Computed values

Hf2Y2N3 (R-3m, #166), no spin
functional: r2SCAN
volumetric mass density: 9.16 g/cc
atomization energy per atom: 6.64 eV/atom
density of states at the Fermi energy: 0.447 per eV per atom

Ti2CeO5 (Pmmn, #59)
functional: HSE06
volumetric mass density: 4.83 g/cc
energy relative to competing phases: 29 meV/atom

Ga3Cu2Hf3 (Cmcm, #63)
functional: r2SCAN
volumetric mass density: 10.94 g/cc
energy relative to competing phases: 29 meV/atom
atomization energy per atom: 4.90 eV/atom
density of states at the Fermi energy: 0.41 per eV per atom

SnSi2As3 (C2/m, #12)
functional: optB86b-vdW
volumetric mass density: 4.50 g/cc
energy relative to competing phases: 63 meV/atom

La5Te7 (C2/m, #12)
functional: r2SCAN+rVV10
volumetric mass density: 6.02 g/cc
energy relative to competing phases: 42 meV/atom
atomization energy per atom: 5.06 eV/atom
density of states at the Fermi energy: 0.17 per eV per atom

HfZrO4 (P21)
functional: r2SCAN
volumetric mass density: 8.20 g/cc
energy relative to competing phases: 19 meV/atom
atomization energy per atom: 7.66 eV/atom

Nb2OF8 (C2/m, #12)
functional: r2SCAN
volumetric mass density: 3.90 g/cc
energy relative to competing phases: 79 meV/atom
atomization energy per atom: 5.29 eV/atom

HfBeTe (P4/nmm, #129)
functional: r2SCAN
volumetric mass density: 7.77 g/cc
energy relative to competing phases: 598 meV/atom
atomization energy per atom: 4.23 eV/atom
density of states at the Fermi energy: 0.14 per eV per atom

V4W5Mo2 (C2/m)
functional: r2SCAN
volumetric mass density: 13.35 g/cc
energy relative to competing phases: 10 meV/atom
atomization energy per atom: 6.44 eV/atom
density of states at the Fermi energy: 0.51 per eV per atom

Al2ZnSe2S2 (C2, #5)
functional: r2SCAN+rVV10
volumetric mass density: 3.66 g/cc
energy relative to competing phases: 18 meV/atom
atomization energy per atom: 4.04 eV/atom

Be8NiSi7As12P4 (P1, #1)
functional: r2SCAN
volumetric mass density: 3.84 g/cc
energy relative to competing phases: 62 meV/atom
atomization energy per atom: 3.89 eV/atom
density of states at the Fermi energy: 0.13 per eV per atom

CdCaSi2P4 (C2, #5)
functional: r2SCAN+rVV10
volumetric mass density: 3.26 g/cc
atomization energy per atom: 3.90 eV/atom

Sc3Te2S (C2/m, #12)
functional: r2SCAN+rVV10
volumetric mass density: 5.20 g/cc
energy relative to competing phases: 68 meV/atom
atomization energy per atom: 5.01 eV/atom
density of states at the Fermi energy: 0.36 per eV per atom

ordered Mg0.5Cd0.5Ag (Fm-3m, #225)
functional: r2SCAN
volumetric mass density: 8.01 g/cc
energy relative to competing phases: -8 meV/atom
atomization energy per atom: 2.28 eV/atom
density of states at the Fermi energy: 0.26 per eV per atom

ZrHfO (P21/c, #14)
functional: r2SCAN
volumetric mass density: 10.16 g/cc
energy relative to competing phases: 23 meV/atom
atomization energy per atom: 6.90 eV/atom
density of states at the Fermi energy: 0.28 per eV per atom

Sc16ZnMg7O32 (P-43m, #215)
functional: r2SCAN0
volumetric mass density: 3.69 g/cc
energy relative to competing phases: 49 meV/atom

Ga2SrSi2O8 (C2/c, #15)
functional: r2SCAN
volumetric mass density: 3.74 g/cc
energy relative to competing phases: 19 meV/atom
atomization energy per atom: 5.81 eV/atom

Ca5Nb4O15 (P-3m1)
functional: r2SCAN+rVV10
volumetric mass density: 4.48 g/cc
energy relative to competing phases: 93 meV/atom
atomization energy per atom: 6.54 eV/atom

ordered K0.5Li0.5Te (I-4m2, #119)
functional: r2SCAN+rVV10
volumetric mass density: 3.91 g/cc
energy relative to competing phases: 105 meV/atom
atomization energy per atom: 2.76 eV/atom

scandium carbodiimide (R-3c, #167)
functional: r2SCAN
volumetric mass density: 2.35 g/cc
energy relative to competing phases: -66 meV/atom
atomization energy per atom: 6.29 eV/atom

Eu2H5 (I41/amd, #141)
functional: r2SCAN
volumetric mass density: 6.33 g/cc
energy relative to competing phases: -4 meV/atom
atomization energy per atom: 2.91 eV/atom
density of states at the Fermi energy: 0.84 per eV per atom

In4Sb2Se9 (P21/m, #11)
functional: r2SCAN+rVV10
volumetric mass density: 5.77 g/cc
energy relative to competing phases: 3 meV/atom
atomization energy per atom: 3.25 eV/atom

Al8Ga7AgSb16 (P1, #1)
functional: HSEsol
volumetric mass density: 5.03 g/cc
energy relative to competing phases: 52 meV/atom

Zr2N2Se (P63/mmc, #194)
functional: r2SCAN
volumetric mass density: 6.27 g/cc
energy relative to competing phases: -155 meV/atom
atomization energy per atom: 6.58 eV/atom

BiTmPo3 (R-3m, #166), no spin
functional: r2SCAN+rVV10
volumetric mass density: 9.12 g/cc

Sn3Ag5Ba2 (P4mm, #99)
functional: r2SCAN+rVV10
volumetric mass density: 7.42 g/cc
energy relative to competing phases: 45 meV/atom
atomization energy per atom: 3.43 eV/atom
density of states at the Fermi energy: 0.26 per eV per atom

Zn2HgMg2Se5 (I-4m2, #119)
functional: r2SCAN+rVV10
volumetric mass density: 5.13 g/cc
energy relative to competing phases: 27 meV/atom
atomization energy per atom: 3.06 eV/atom

Nb4Bi5KO18 (Cm, #8)
functional: r2SCAN+rVV10
volumetric mass density: 7.63 g/cc
energy relative to competing phases: -1 meV/atom
atomization energy per atom: 5.55 eV/atom

Bi2CaSe4 (R-3m, #166)
functional: vdW-DF3-opt2
volumetric mass density: 6.54 g/cc
energy relative to competing phases: 19 meV/atom

Hf3Pb4TeO13 (R3m, #160)
functional: r2SCAN
volumetric mass density: 9.22 g/cc
energy relative to competing phases: -11 meV/atom
atomization energy per atom: 5.68 eV/atom

PtCo7Si16 (Fm-3m, #225)
functional: r2SCAN
volumetric mass density: 5.68 g/cc
energy relative to competing phases: 0 meV/atom
atomization energy per atom: 5.14 eV/atom
density of states at the Fermi energy: 0.30 per eV per atom

Au3Pt2 (R-3m, #166)
functional: r2SCAN
volumetric mass density: 19.68 g/cc
energy relative to competing phases: 25 meV/atom
atomization energy per atom: 4.30 eV/atom
density of states at the Fermi energy: 0.66 per eV per atom